Calculated properties

β-Si3N4(0001) with 6.0 NH2 and 6.0 NH per nm², band of the antisymmetric N-H stretch of weakly hydrogen-bonded NH2 bonded to Si (one mode per cell) at the reacting site after the step N-H* + HfCp(NMe2)3 → N-Hf(C5H5)(NMe2)2* + HNMe2, 1.5 nm² cell by DFT-PBEsol (remark: such values missed their lab check in r2SCAN+rVV10; the product may have lower forms) -> harmonic frequency ω 3499 cm⁻¹
hydroxylated α-cristobalite SiO2(101) (single silanols, 4.9 OH/nm²), band of the bend of OH bonded to Si (the 3rd highest in wavenumber of 3 such; 3 modes per cell) at the reacting site before the step Hf-O-H* + ZrCl4 → Hf-O-ZrCl3* + HCl (earlier: HfCl4 binds at O-H and loses Cl as HCl, then H2O replaces the grafted group's Cl with OH, releasing HCl (three times)), 1.6 nm² per periodic cell by r2SCAN+rVV10 (remark: such values missed their lab check in r2SCAN+rVV10; less sure, as it couples to atoms that were held) -> intensity-weighted ⟨ν̃_harm⟩ 894 cm⁻¹, harmonic frequency ω of the deuterated analog (D for H) 649 cm⁻¹
fully CH3-passivated Si(111) (one group on each first-layer atom), band of the antisymmetric C-H stretch of CH3 bonded to Si (18 modes per cell), 1.2 nm² per periodic cell by rev-vdW-DF2 -> intensity-weighted ⟨ν̃_harm⟩ 3021 cm⁻¹
monoclinic HfO2 (space group #14), copper–silicon defect pair (Cu_i–Si_Hf), charge -1, C1 symmetry, local vibrational mode: the 2nd highest of 2, mainly a stretch of O-Si by PBEsol at r2SCAN's lattice (remark: its lab check passed, but had no case like this; may lie within the host's longitudinal optical band) -> harmonic frequency ω 803 cm⁻¹